According to HSE06, Al2Cu2SeTe3 (C2) has a magnetization M of 0.0 μB/atom. At the PBEsol level, GeTi2Zr (Cmcm) shows a magnetization M of 0.0 μB/atom. At the r²SCAN level, InS2Ta (P-6m2) shows a magnetization M of 0.0 μB/atom. According to r²SCAN, BaGe2Ru2 (Fddd) has a magnetization M of 0.0 μB/atom. At the r2SCAN+rVV10 level, Be2Si2As3P (C2) shows a magnetization M of 0.0 μB/atom. At the HSE06 level, AsAu2CuO4 (P1) shows a magnetization M of 0.0 μB/atom. At the r²SCAN level, Mn2RhGe3 (Cmmm) shows a magnetization M of 0.0 μB/atom. According to r²SCAN, AlTa4Te8 (F-43m) (remark: the magnetic order is undecided) has a magnetization M of 0.1 μB/atom. At the HSE06 level, NbO8V3 (Cm) shows a magnetization M of 0.0 μB/atom. According to r2SCAN+rVV10, rubidium tellurite (C2/m) has a magnetization M of 0.0 μB/atom. According to r²SCAN, LaO11Sr2Ta3 (Immm) has a magnetization M of 0.0 μB/atom. At the r²SCAN level, ilmenite-type CuO3V (R-3) shows a magnetization M of 0.0 μB/atom. According to r²SCAN, Al8Mn4Y (I4/mmm) has a magnetization M of 0.0 μB/atom. At the r²SCAN level, AlCCo2La2 (Immm) shows a magnetization M of 0.0 μB/atom. At the HSE06 level, orthorhombic O5TiY2 (Pnma) shows a magnetization M of 0.0 μB/atom. According to B3LYP, AgAlCd2O4 (Pmn21) has a magnetization M of 0.0 μB/atom. According to r2SCAN+rVV10, AsO4PbRb (Pnma) has a magnetization M of 0.0 μB/atom. At the r²SCAN level, NdBiO2Br2 (P4/nmm) (remark: 4f moments left out) shows a magnetization M of 0.0 μB/atom. At the r²SCAN level, BNiTa (Cmcm) shows a magnetization M of 0.0 μB/atom. According to r²SCAN, Ba8Ca3Nb5O24 (I4/mmm) has a magnetization M of 0.0 μB/atom. According to r²SCAN, NiSc (Pm-3m) has a magnetization M of 0.0 μB/atom. At the r²SCAN level, ThCr2Si2-type Co2ScSi2 shows a magnetization M of 0.0 μB/atom. According to r²SCAN, Cu5GaPd2 (Pbam) has a magnetization M of 0.0 μB/atom. At the r2SCAN+U level, Al4O9V2 (P-3c1) shows a magnetization M of 0.0 μB/atom.